First-principles data

Within r2SCAN+rVV10, a (001)-oriented SrNbO$_3$/P4mm-KNbO$_3$/SrNbO$_3$ heterostructure with SrO-terminated electrodes under short-circuit boundary conditions (17 cation planes thick, ending in NbO2, cubic perovskite SrNbO3 strained to fit the film, started as one domain, polarity named as it started) (remark: not checked against measurements; the film split into two opposed domains, so its polarization and field are only means) is found to have a mid-film strain along the film normal, referenced to bulk with identical in-plane lattice constants of -0.8 %.